DFT results

According to PET-OMat-S (machine-learned potential), Pb2CdSnS4 (space group R3m) has a cell volume per atom of 24.9 Å³/atom.
According to GGA-PBEsol, Ti2Ta3 (space group R-3m) has a cell volume per atom of 17.2 Å³/atom.
At the r²SCAN level, SnGeC (space group F222) shows a cell volume per atom of 18.8 Å³/atom.
According to optPBE-vdW, W2P3 (space group P63/mmc) has a cell volume per atom of 16.7 Å³/atom.
At the HISS level, CoCu (space group Pm-3m) (remark: doubtful) shows a cell volume per atom of 12.8 Å³/atom.
At the PET-OMat-S (machine-learned potential) level, NiCu4 (space group I4/m) shows a cell volume per atom of 11.5 Å³/atom.
According to GGA-PBEsol, Hf2ZrS6 (space group Cm) (+2% uniaxial strain along [100]) has a cell volume per atom of 21.9 Å³/atom.
According to Stillinger-Weber (force field), HgZn3STe3 (space group P3m1) (+0.8% biaxial strain in the (10-10) plane) has a cell volume per atom of 27.3 Å³/atom.
At the GGA-PBEsol level, PbCO2Cl (space group C2/m) (-2% biaxial strain in the (010) plane) shows a cell volume per atom of 15.7 Å³/atom.
According to HISS, CaMnF6 (space group R-3) (-1.5% uniaxial strain along [0001]) has a cell volume per atom of 15.7 Å³/atom.
At the OFR2 level, ordered Ba0.5Ca0.5As (space group P-6m2) shows a cell volume per atom of 30.5 Å³/atom.
According to GGA-PBEsol, Ga2Al3P3Sb2 (space group R3m) has a cell volume per atom of 23.5 Å³/atom.
According to LDA, TiCo2Ge (space group Fm-3m) (+1% biaxial strain in the (110) plane) has a cell volume per atom of 11.8 Å³/atom.
At the r²SCAN level, Hf4AgZnN2 (space group P-6m2) shows a cell volume per atom of 15.8 Å³/atom.
According to GGA-PBEsol, Cu2GeSSe2 (space group Cmc21) (+2.4% biaxial strain in the (010) plane) has a cell volume per atom of 20.6 Å³/atom.
According to r²SCAN, ordered Hg0.2Cd0.8S0.2Te0.8 (space group R3m) (+0.8% biaxial strain in the (0001) plane) has a cell volume per atom of 33.5 Å³/atom.